harmonic transition-state theory on optB88-vdW//rev-vdW-DF2 gives the reaction Ta(N(CH3)2)5* → Ta(N(CH3)2)4* + N(CH3)2* on N-terminated ε-TaN(10-11) (remark: the same calculation in rev-vdW-DF2 missed its lab check on barriers; no saddle, as the path falls straight to the products) a log10 of the backward rate constant in s⁻¹ (300 °C, per site at unit coverages) of -10.0 and a log10 of the reaction probability per collision from the gas (300 °C) of 0.0. harmonic transition-state theory on RPBE//rev-vdW-DF2 predicts that the reaction SiHCH3* → CH3* + SiH* on Si-terminated tetragonal MoSi2(112) (remark: the surface itself rearranges) has a log10 of the backward rate constant in s⁻¹ (300 °C, per site at unit coverages) of 0.5. harmonic transition-state theory on rev-vdW-DF2 gives the dissociation of Mo((CH3)3CN)2* into Mo((CH3)3CN)* and (CH3)3CN* on Mo(110) (remark: this method missed its lab check on barriers; a bond is so stretched that an adsorbate may be little more than its pieces; a ligand is bound by another atom than usual; the saddle is mainly another motion than the bond's breaking) a log10 of the backward rate constant in s⁻¹ (300 °C, per site at unit coverages) of 5.5. harmonic transition-state theory on rev-vdW-DF2 predicts that breakdown of RuCl2(CO)2* into RuCl2(CO)* and CO* on an Ru(0001) surface carrying a preadsorbed Cl layer of 5.9 atoms per nm² (1.02 nm² cell) (remark: this method missed its lab check on clean surfaces' barriers; an adsorbed state may be short-lived; the barrier may be too high, as the path starts above the reactants' lowest state; the saddle has no imaginary mode on a rigid slab; the barrier may be too low, as DFT didn't follow the whole path; an earlier saddle may be higher) has a log10 of the backward rate constant in s⁻¹ (300 °C, per site at unit coverages) of -1.5. harmonic transition-state theory on r²SCAN+rVV10//rev-vdW-DF2 predicts that the reaction of adsorbed Al(CH3)3F with adsorbed RhF5 to form adsorbed Al(CH3)2F and Rh(CH3)F5 on Rh(111) (remark: the same calculation in rev-vdW-DF2 missed its lab check on barriers; the energy of spin polarization is rev-vdW-DF2's; only an estimate, as no saddle converged; the slab's lower magnetic state isn't used; further bonds break past the saddle) has a log10 of the backward rate constant in s⁻¹ (300 °C, per site at unit coverages) of 2.5. harmonic transition-state theory on RPBE//rev-vdW-DF2 predicts that the reaction SiH3I* → SiH3* + I* on Si-terminated IrSi(011) (axes b < a < c) (remark: the saddle has no imaginary mode on a rigid slab; it probably has a faster way to split; the saddle is mainly another motion than the bond's breaking) has a log10 of the backward rate constant in s⁻¹ (300 °C, per site at unit coverages) of -1.2 and a log10 of the reaction probability per collision from the gas (300 °C) of -5.9. harmonic transition-state theory on optB88-vdW//rev-vdW-DF2 gives the reaction SiF3I* → SiF2I* + F* on Si-terminated C49-TiSi2(021) (axes a < c < b) (remark: the same calculation in rev-vdW-DF2 missed its lab check on barriers; a pose with a barely broken bond is lower; the path may rise further; only an estimate, as no saddle converged) a log10 of the backward rate constant in s⁻¹ (300 °C, per site at unit coverages) of 5.1. harmonic transition-state theory on r²SCAN+rVV10//rev-vdW-DF2 predicts that PtCl2(CO)2* + SiH3* → PtCl(CO)2* + SiH3Cl* on the Si-terminated PtSi(011) surface (b < a < c) (remark: the same calculation in rev-vdW-DF2 missed its lab check on barriers; a bond is so stretched that an adsorbate may be little more than its pieces; the barrier may be far too high, as the path may not begin at the reactant's lowest pose; further bonds break past the saddle) has a log10 of the backward rate constant in s⁻¹ (300 °C, per site at unit coverages) of 8.9. harmonic transition-state theory on rev-vdW-DF2 predicts that the Al(CH3)2Cl* + TiF4* → Al(CH3)2ClF* + TiF3* step on the (110) surface of Al3Ti with Al termination (remark: this method missed its lab check on barriers; only an estimate, as no saddle converged) has a log10 of the backward rate constant in s⁻¹ (300 °C, per site at unit coverages) of 4.6. harmonic transition-state theory on RPBE//rev-vdW-DF2 predicts that CH3NH2(ads) → CH2NH2(ads) + H(ads) on Si-terminated NbSi2(10-12) has a log10 of the backward rate constant in s⁻¹ (300 °C, per site at unit coverages) of -0.9 and a log10 of the reaction probability per collision from the gas (300 °C) of -14.2. harmonic transition-state theory on rev-vdW-DF2 predicts that the reaction Al(C2H5)2(Cp)* → Al(C2H5)(Cp)* + C2H5* on Al-terminated γ-TiAl(110) (remark: this method missed its lab check on barriers; no saddle was found on the path) has a log10 of the backward rate constant in s⁻¹ (300 °C, per site at unit coverages) of 10.2 and a log10 of the reaction probability per collision from the gas (300 °C) of 0.0. harmonic transition-state theory on RPBE//rev-vdW-DF2 gives the reaction CCC* → C2* + C* on Co/Si-terminated CoSi(100) (remark: the surface itself rearranges) a log10 of the backward rate constant in s⁻¹ (300 °C, per site at unit coverages) of 8.8.